First-principles data

Formula, Symmetry, Case, Functional, Remark, Result
Cd4SSeTe2, C2/m, -, DFT (r2SCAN), -, electronic density of states near the Fermi level (within about 0.2 eV) 0.217 states/eV per atom
Ni3P2, P-4m2, -, hybrid DFT (HSE06), -, electronic density of states near the Fermi level (within about 0.2 eV) 0.408 states/eV per atom
TiZrNbN2, R3m, -, DFT (PBEsol), -, electronic density of states near the Fermi level (within about 0.2 eV) 0.420 states/eV per atom
W2NbAl5, I4/mmm, on the lattice of Ti2NbAl5, DFT (r2SCAN), -, electronic density of states near the Fermi level (within about 0.2 eV) 0.535 states/eV per atom; shear modulus (VRH average) 65.76 GPa; isotropic Young's modulus in the Voigt–Reuss–Hill (VRH) scheme 172.4 GPa; elastic constant C11 195.0 GPa; elastic constant C12 166.4 GPa; elastic constant C13 101.6 GPa
Ca2Cu3Ga, R-3m, -, hybrid DFT (HSE06), -, electronic density of states near the Fermi level (within about 0.2 eV) 0.492 states/eV per atom
GaBSb2, R3m, -, optB86b-vdW, -, electronic density of states near the Fermi level (within about 0.2 eV) 0.071 states/eV per atom
ScNb3C2P2, P3m1, -, vdW-DF3-opt1, -, electronic density of states near the Fermi level (within about 0.2 eV) 0.235 states/eV per atom
ordered MnSi0.5Ge0.5, P2_1, -, optB88-vdW, -, electronic density of states near the Fermi level (within about 0.2 eV) 0.679 states/eV per atom; spin polarisation of the electronic states near the Fermi level -46.11 %; largest local spin magnetic moment μ_spin 1.076 Bohr magnetons
CaPt2GaPb, P4/nmm, "-2.4% (001) biaxial strain, out-of-plane dimension fixed", DFT (PBEsol), -, electronic density of states near the Fermi level (within about 0.2 eV) 0.453 states/eV per atom; mean in-plane stress (negative in compression) -5.236 GPa
RePd4Ag, Pmmm, -, BEEF-vdW, -, electronic density of states near the Fermi level (within about 0.2 eV) 0.726 states/eV per atom
Ti5Si, R32, at a pressure of 5 GPa, DFT (r2SCAN), -, electronic density of states near the Fermi level (within about 0.2 eV) 0.777 states/eV per atom
Mg4Sn3, Immm, at a pressure of 1.5 GPa, TM, -, electronic density of states near the Fermi level (within about 0.2 eV) 0.403 states/eV per atom
TaSbRh6, P4/mmm, "-3.6% uniaxial strain along [110], other dimensions held", DFT (r2SCAN), -, electronic density of states near the Fermi level (within about 0.2 eV) 0.553 states/eV per atom; tension-positive uniaxial stress -19.73 GPa
Al4GaN4As, I-4m2, under uniaxial strain of +3% in the [001] direction, r2SCAN+rVV10, -, electronic density of states near the Fermi level (within about 0.2 eV) 0.107 states/eV per atom; strain energy 4.795 meV per atom; tension-positive uniaxial stress 4.103 GPa
CoInPd4, Pm, -, DFT (PBEsol), -, electronic density of states near the Fermi level (within about 0.2 eV) 0.994 states/eV per atom; spin polarisation of the electronic states near the Fermi level -54.10 %; largest local spin magnetic moment μ_spin 1.932 Bohr magnetons
TiNbPd8, P4/m, at a pressure of 6 GPa, DFT (PBEsol), -, electronic density of states near the Fermi level (within about 0.2 eV) 0.883 states/eV per atom
Ti4Mn3Fe, P4/mmm, +1% equibiaxial strain in (100), DFT (PBEsol), -, electronic density of states near the Fermi level (within about 0.2 eV) 0.925 states/eV per atom; strain energy 2.801 meV per atom; mean in-plane stress (negative in compression) 3.801 GPa
Nb4ReMo, Cmmm, -, DFT (PBEsol), -, electronic density of states near the Fermi level (within about 0.2 eV) 0.567 states/eV per atom
TlAu2Sb, P4/mmm, -, r2SCAN-L, -, electronic density of states near the Fermi level (within about 0.2 eV) 0.441 states/eV per atom; mean Fermi velocity ⟨v_F⟩ 9.380 10⁵ m/s
WC-type NbN, -, sheared by +3% between the [11-20] and [1-100] axes, DFT (LDA), -, electronic density of states near the Fermi level (within about 0.2 eV) 0.117 states/eV per atom; strain energy 5.811 meV per atom; τ 5.988 GPa
GaAlAs2, P63mc, -, HSE06+D3(BJ), doubtful, electronic density of states near the Fermi level (within about 0.2 eV) 0.037 states/eV per atom
SmNiSi, I41md, -, LDA+U, -, electronic density of states near the Fermi level (within about 0.2 eV) 1.214 states/eV per atom; spin polarisation of the electronic states near the Fermi level 47.52 %; largest local spin magnetic moment μ_spin 5.121 Bohr magnetons
Y2Pt2Ga3, C2/m, using the Y2Ni2Ga3 cell parameters, GAM, -, electronic density of states near the Fermi level (within about 0.2 eV) 0.551 states/eV per atom
Ba2TiSnS6, P4mm, -1.6% equibiaxial strain in (001), DFT (PBEsol), -, electronic density of states near the Fermi level (within about 0.2 eV) 0.253 states/eV per atom
CeGa, Cmcm, "+2% (001) biaxial strain, out-of-plane dimension fixed", rMS-RPBEl, -, electronic density of states near the Fermi level (within about 0.2 eV) 1.877 states/eV per atom; mean Fermi velocity ⟨v_F⟩ 1.082 10⁵ m/s; spin polarisation of the electronic states near the Fermi level 68.68 %; largest local spin magnetic moment μ_spin 0.846 Bohr magnetons
Nb5MnRh4, P4/mmm, -, r2SCAN+rVV10, -, electronic density of states near the Fermi level (within about 0.2 eV) 0.739 states/eV per atom
V2CO, P63/mmc, -, WC, -, electronic density of states near the Fermi level (within about 0.2 eV) 0.606 states/eV per atom
CaSb2RuO6, R3, -, OFR2, -, electronic density of states near the Fermi level (within about 0.2 eV) 0.396 states/eV per atom; spin polarisation of the electronic states near the Fermi level -98.81 %; largest local spin magnetic moment μ_spin 1.308 Bohr magnetons
ZrZnPbAl, Pmmm, "-2.4% biaxial strain in the (001) plane, other dimensions held", LDA (VWN), -, electronic density of states near the Fermi level (within about 0.2 eV) 0.431 states/eV per atom
MgAu2Ga, P6_3/mmc, "+1.5% (11-20) biaxial strain, out-of-plane dimension fixed", r2SCAN+rVV10, -, electronic density of states near the Fermi level (within about 0.2 eV) 0.210 states/eV per atom
Hf2MnSe4, C2/m, using the Hf2MnS4 cell parameters, DFT (r2SCAN), -, electronic density of states near the Fermi level (within about 0.2 eV) 0.297 states/eV per atom; spin polarisation of the electronic states near the Fermi level 6.03 %; largest local spin magnetic moment μ_spin 3.908 Bohr magnetons
NbO, P4/nmm, using the VO cell parameters, DFT (r2SCAN), -, electronic density of states near the Fermi level (within about 0.2 eV) 0.334 states/eV per atom; mean Fermi velocity ⟨v_F⟩ 7.351 10⁵ m/s